[MS2] cubic LiNiAl2 (space group Fm-3m, No. 225), pressure: 2 GPa: density of states within about 0.2 eV of the Fermi energy = 0.243 states/eV per atom, average band velocity magnitude at E_F = 9.440 10⁵ m/s
[PBE] Al3PAs2 (space group Imm2): m_h* (harmonic average over directions) = 0.267 m₀
[HSE06@PBE] trigonal lanthanum oxyselenide (La2O2Se) (space group P-3m1, No. 164), uniaxial strain ε = -1% along [0001]: theoretical band gap = 3.71 eV
[PBEsol] trigonal magnesium silicon arsenide (MgSiAs2) (space group P3m1, No. 156): density of states within about 0.2 eV of the Fermi energy = 0.258 states/eV per atom, average band velocity magnitude at E_F = 2.959 10⁵ m/s
[PET-OMAD-S (machine-learned potential)] tetragonal Ta5Ge3 (space group I4/mcm, No. 140): formation energy per atom = -0.43 eV per atom
[MS2] TaNb2AsO10 (space group Pm), on the lattice of TaNb2VO10 (remark: doubtful): m_h* (harmonic average over directions) = 9.081 m₀
[r2SCAN] monoclinic KV2MoO8 (space group C2/m, No. 12): maximum atom-resolved spin moment = 0.560 μB
[r2SCAN] monoclinic Sn5Si7 (space group Cm, No. 8), +2% (001) biaxial strain, out-of-plane dimension fixed: E_strained − E_unstrained = 10.06 meV/atom, average in-plane normal stress (+ tensile, − compressive) = 3.017 GPa